DFT results

Q: What does DFT (LDA) give for a (001) film of NiAu2 (about 13 Å thick, with Ag for the outermost Au)?
A: The work function is 4.4 eV.

Task: estimate the r2SCAN+SOC result for the neutral V(Cu) defect in GaCuPt2 (I4/mmm) (32-atom supercell, referenced to the pure elements).
Answer: formation energy 0.5 eV

Task: estimate the DFT (r2SCAN) result for the (110) face of HfFe2F8 (I-42m) (film thickness 7.0 Å).
Answer: ionization energy 5.7 eV

Task: estimate the r2SCAN+D3(BJ) result for SnV3Se8 (P-3m1).
Answer: density 5.716 g/cm³, mean distance to the nearest neighbour 2.535 Å, lattice constant a 7.140 Å, lattice constant c 5.944 Å, mean distance from Sn to its 6 nearest neighbours 2.660 Å and mean distance from V to its 6 nearest neighbours 2.525 Å

Q: What does DFT (LDA) give for the Li(Mg) defect (4-fold site) in Mg2Ge (P31m) (1 out of 18)?
A: The density of states within about 0.4 eV of the Fermi level is 0.259 states/eV per atom.

Q: What does hybrid DFT (HSE06) give for Ru3Ir2Ni (P3m1)?
A: The calculated band gap is 0.0 eV.

Q: What does DFT (PBEsol) give for the (0001) face of GaZn8Au6 (R-3) (film thickness 10.7 Å)?
A: The work function is 4.4 eV.

Task: estimate the PET-OMat-S+D3(BJ) (machine-learned potential) result for a neutral Se vacancy in IrGeSe (P-1) (36-atom cell, from the pure elements).
Answer: formation energy 3.6 eV

Q: What does WC give for the Bi(S) defect in 1T-HfS2 (P-3m1) (1 out of 18)?
A: The calculated gap between filled and empty levels is 0.000 eV.

Q: What does DFT (PBEsol) give for the neutral V(Te) defect (3-fold site) in SnTi4Te8 (I-4m2) (26-atom supercell, referenced to the pure elements)?
A: The formation energy is 3.1 eV.

Task: estimate the PET-MAD-S 1.6 (machine-learned potential) result for the Sb(Se) defect (next to 3 Hf) in ZrHfSe2Te2 (P-3m1) (1 out of 16) (remark: doubtful: it includes the strain energy of another functional's geometry).
Answer: substitution energy 2.5 eV

Task: estimate the DFT (LDA) result for Ag3BiSe4 (Pmn21).
Answer: density of states within about 0.4 eV of the Fermi level 0.571 states/eV per atom

Task: estimate the DFT (PBEsol) result for Zn2SrCs2S4 (C2/m).
Answer: shear modulus (Hill average) 17.70 GPa, Young's modulus (Hill average) 43.93 GPa, Poisson's ratio (Hill average) 0.241, longitudinal speed of sound in a polycrystal 3.521 km/s and transverse speed of sound in a polycrystal 2.057 km/s

Task: estimate the r2SCAN+rVV10 result for the (001) face of RhNaF6 (Fm-3m) (film thickness 8.3 Å).
Answer: magnetic moment 0.2 μB per atom

Q: What does hybrid DFT (HSE06) give for GaAu2BaGe (P4/nmm)?
A: The calculated band gap is 0.0 eV.

Q: What does DFT (r2SCAN) give for the Cl(Te) defect in a sheet of Sc2PTe2 (doped with 12.5% chlorine)?
A: The work function is 5.7 eV.